DFT results

Within PBEsol, a nickel adatom on molybdenum (100) is found to have a nearest-neighbour distance to Mo at the saddle point for the most facile hop of 2.33 Å, an elevation above the unadsorbed surface's outermost atom at the activated state of the easiest hop of 0.81 Å, a Bader partial charge at the lowest-barrier hop's transition state of -0.47 e and an abs(ms) of the adatom from Hirshfeld partitioning, saddle point of the lowest-barrier hop of 0.00 μB. an isolated Pb adatom on clean β-Mo2N(001) was studied in rev-vdW-DF2, where its adatom–Mo bond length (shortest) at the most stable site equals 2.94 Å, its adatom height at the lowest-energy site, relative to the outermost atom of the clean surface equals 1.78 Å, its Bader charge in the ground-state adsorption site equals -0.10 e and its absolute Hirshfeld spin moment of the adatom at its most stable site equals 0.00 μB.